Computed values

At the dielectric-dependent range-separated hybrid r2SCAN level, Ti_P substitutional impurity in free-standing 2D black phosphorus (phosphorene) (remark: such values missed their lab check) shows a transition level above valence band (0/-1) of 1.82 eV, a transition level below conduction band (0/-1) of 0.33 eV and a transition level relative to the vacuum level (0/-1) of -3.94 eV.